Simulation summary

| Crystal | Space group | Case | Theory | Remark | Result |
|---|---|---|---|---|---|
| Mg$_{2}$ZnN$_{2}$ | #139 | Al$_{Zn}$ defect | HSE06 | - | donor level (+/0) above E$_{v}$ 0.87 eV; donor level (+/0) below E$_{c}$ 0.46 eV |
| Mg$_{2}$ZnS$_{3}$ | #9 | Mg$_{i}$ defect | r²SCAN with HSE06 band edges | further charges may be stable | transition level (2+/0) above E$_{v}$ 2.92 eV; transition level (2+/0) below E$_{c}$ 1.18 eV |
| Sr3ScP3 | P21/c | Sr vacancy, site 4e at 0.31 0.74 0.79 | r²SCAN+rVV10 with HSE06 band edges | further charges may be stable | triple donor level (3+/2+) above E$_{v}$ 0.34 eV; triple donor level (3+/2+) below E$_{c}$ 2.01 eV; transition level (2+/−) above E$_{v}$ 0.69 eV; transition level (2+/−) below E$_{c}$ 1.66 eV; double acceptor level (−/2−) above E$_{v}$ 0.73 eV; double acceptor level (−/2−) below E$_{c}$ 1.61 eV |
| kesterite Ag$_{2}$ZnSnS$_{4}$ | - | Al$_{Zn}$ defect | r²SCAN with HSE06 band edges | - | donor level (+/0) above E$_{v}$ 1.61 eV; donor level (+/0) below E$_{c}$ 0.03 eV |
| Sr$_{2}$BN$_{2}$F | #62 | v$_{Sr}$ defect, crystallographic site 4c, frac. coords. [0.18, 0.25, 0.52] | r²SCAN with HSE06 band edges | further charges may be stable | double acceptor level (−/2−) above E$_{v}$ 1.26 eV; double acceptor level (−/2−) below E$_{c}$ 2.48 eV |
| Cd$_{2}$P$_{6}$O$_{17}$ | #14 | Cd$_{i}$ defect | HSE06 | further charges may be stable; By its imaginary polar vibration the perfect crystal would distort at 0 K, and these numbers are for the undistorted form | double donor level (2+/+) above E$_{v}$ 4.11 eV; double donor level (2+/+) below E$_{c}$ 2.33 eV; donor level (+/0) above E$_{v}$ 4.13 eV; donor level (+/0) below E$_{c}$ 2.32 eV |
| Al5As3S3 | Pmm2 | As vacancy, site 1c at 0.5 0 0.26 | DD-RSH-CAM | further charges may be stable | transition level (3+/+) above E$_{v}$ 0.38 eV; transition level (3+/+) below E$_{c}$ 2.29 eV; transition level (+/−) above E$_{v}$ 1.37 eV; transition level (+/−) below E$_{c}$ 1.30 eV |
| Bi$_{2}$Ti$_{2}$O$_{7}$ | #12 | Bi$_{Ti}$ defect | r²SCAN with HSE06 band edges | further charges may be stable | transition level (+/−) above E$_{v}$ 0.97 eV; transition level (+/−) below E$_{c}$ 2.89 eV |
| Ca4MgSi2N6 | Fddd | N vacancy, site 16f at 0.12 0.49 0.12 | r²SCAN with HSE06 band edges | - | triple donor level (3+/2+) above E$_{v}$ 0.30 eV; triple donor level (3+/2+) below E$_{c}$ 3.34 eV; double donor level (2+/+) above E$_{v}$ 0.67 eV; double donor level (2+/+) below E$_{c}$ 2.98 eV; donor level (+/0) above E$_{v}$ 2.66 eV; donor level (+/0) below E$_{c}$ 0.98 eV |
| MgCd3Te4 | Amm2 | Al on Mg's site | HSE06 | - | donor level (+/0) above E$_{v}$ 1.90 eV; donor level (+/0) below E$_{c}$ 0.02 eV |
| CdBeS$_{2}$ | #33 | In$_{Cd}$ defect | HSE06 | - | donor level (+/0) above E$_{v}$ 2.91 eV; donor level (+/0) below E$_{c}$ 0.69 eV; acceptor level (0/−) above E$_{v}$ 2.97 eV; acceptor level (0/−) below E$_{c}$ 0.62 eV |
| beta-Sb$_{2}$O$_{3}$ | - | Fe$_{Sb}$ defect | HSE06 | further charges may be stable | donor level (+/0) above E$_{v}$ 0.15 eV; donor level (+/0) below E$_{c}$ 3.05 eV; acceptor level (0/−) above E$_{v}$ 0.82 eV; acceptor level (0/−) below E$_{c}$ 2.37 eV; transition level (−/3−) above E$_{v}$ 3.15 eV; transition level (−/3−) below E$_{c}$ 0.05 eV |
| 4H-SiC | - | (v$_{Si}$ + P$_{C}$) complex | HSE06 | P_C–v_Si can rearrange into a lower defect | triple acceptor level (2−/3−) above E$_{v}$ 2.77 eV; triple acceptor level (2−/3−) below E$_{c}$ 0.37 eV |
| rubidium hexachloroplatinate (Rb2PtCl6) | No. 225 | Rb(i) center | DD-RSH-CAM | further charges may be stable | donor level (+/0) above E$_{v}$ 3.90 eV; donor level (+/0) below E$_{c}$ 0.98 eV |
| MgHfN$_{2}$ | #141 | Nb$_{Hf}$ defect | DD-RSH-CAM | further charges may be stable | donor level (+/0) above E$_{v}$ 2.00 eV; donor level (+/0) below E$_{c}$ 0.00 eV |
| quartz (SiO$_{2}$) | #154 | (v$_{Si}$ + v$_{O}$) complex | PBE0 | v_O–v_Si(-2) may not be converged | double acceptor level (−/2−) above E$_{v}$ 4.37 eV |
| ordered SiSe$_{1.5}$S$_{0.5}$ | #8 | H$_{i}$ defect | r²SCAN+rVV10 with HSE06 band edges | - | transition level (+/−) above E$_{v}$ 1.71 eV; transition level (+/−) below E$_{c}$ 1.18 eV |
| monoclinic HfO$_{2}$ | - | (F$_{i}$ + Si$_{Hf}$) complex | r2SCAN | some electrons of Si_Hf–F_i(-3) may be the host's own; Si_Hf–F_i can rearrange into a lower defect | transition level (−/3−) above E$_{v}$ 4.44 eV |
| Rb$_{2}$YScTe$_{4}$ | #10 | v$_{Rb}$ defect, Wyckoff site 1a, x = 0, y = 0, z = 0 | DD-RSH-CAM | further charges may be stable | acceptor level (0/−) above E$_{v}$ 0.14 eV; acceptor level (0/−) below E$_{c}$ 2.04 eV |
| TbErAg2Se4 | Cmm2 | Mg on Er's site | HSE06 | 4f levels left out | acceptor level (0/−) above E$_{v}$ 0.02 eV; acceptor level (0/−) below E$_{c}$ 1.80 eV |
| Sr$_{2}$TaN$_{3}$ | #15 | v$_{N}$ defect, 8f site, fractional coordinates 0.17, 0.34, 0.37 | DD-RSH-CAM | further charges may be stable | triple donor level (3+/2+) above E$_{v}$ 0.05 eV; triple donor level (3+/2+) below E$_{c}$ 3.95 eV; double donor level (2+/+) above E$_{v}$ 1.24 eV; double donor level (2+/+) below E$_{c}$ 2.76 eV; donor level (+/0) above E$_{v}$ 3.02 eV; donor level (+/0) below E$_{c}$ 0.98 eV |
| Be$_{2}$Si$_{2}$As$_{3}$P | #5 | v$_{P}$ defect | r²SCAN with HSE06 band edges | - | donor level (+/0) above E$_{v}$ 0.95 eV; donor level (+/0) below E$_{c}$ 0.66 eV; acceptor level (0/−) above E$_{v}$ 1.49 eV; acceptor level (0/−) below E$_{c}$ 0.11 eV |
| LaY$_{7}$O$_{12}$ | #15 | La$_{i}$ defect | r²SCAN with HSE06 band edges | - | acceptor level (0/−) above E$_{v}$ 4.92 eV; acceptor level (0/−) below E$_{c}$ 0.64 eV; double acceptor level (−/2−) above E$_{v}$ 5.13 eV; double acceptor level (−/2−) below E$_{c}$ 0.44 eV |
| CuMg$_{2}$InS$_{4}$ | #121 | Ni$_{Mg}$ defect | r²SCAN with HSE06 band edges | further charges may be stable | donor level (+/0) above E$_{v}$ 0.63 eV; donor level (+/0) below E$_{c}$ 1.77 eV; acceptor level (0/−) above E$_{v}$ 2.07 eV; acceptor level (0/−) below E$_{c}$ 0.33 eV |